DFT results

[optB88-vdW//rev-vdW-DF2] CH2CHCHCH2-precovered Ru(0001) (2.0 CH2CHCHCH2 per nm²) with adsorbed CH3O, in-plane cell area 1.02 nm² (remark: the same calculation in rev-vdW-DF2 missed its lab check on clean surfaces): E_form (ref. CH4(g), H2O(g), H2(g)) = 0.40 eV, change in adsorption energy relative to the clean surface (positive = weaker binding) = 0.12 eV
[harmonic transition-state theory on optB88-vdW//rev-vdW-DF2] the reaction Al(Me-amd)(CH3)2* → Al(CH3)2* + Me-amd* on Co(0001), Me-amd: N,N'-dimethylacetamidinate (remark: the same calculation in rev-vdW-DF2 missed its lab check on barriers): log10 of the forward rate coefficient in s⁻¹ at 200 °C = 10.0, log10 of the forward rate coefficient in s⁻¹ at 300 °C = 10.6, log10 of the forward rate coefficient in s⁻¹ at 400 °C = 11.0, log10 of the reverse rate constant in s⁻¹ at 300 °C, per site at unit coverages = 12.5, log10 of the reactive sticking coefficient at 300 °C = 0.0